Computed values

| compound | case | method | remark | average energy above the valence band maximum of the Zr d level in the conduction band [eV] | lower edge of the Zr d level in the conduction band relative to the VBM [eV] | upper edge of the Zr d level in the conduction band relative to the VBM [eV] | proportion of states occupied in the conduction-band Zr d level [%] | percentage zirconium character of the resonant Zr d level in the conduction band [%] |
|---|---|---|---|---|---|---|---|---|
| InGaZnO$_4$:Zr (R3m, 11.1% substitution on the Zn site, [Zr] = 1.4×10²¹ cm⁻³) | crystal with Ga and Zn in separate layers, periodic array of neutral dopants, at the undoped r2SCAN lattice, no spin-orbit coupling | DFT-r2SCAN | not checked against measurements | 4.90 | 4.74 | 5.08 | 0.0 | 61 |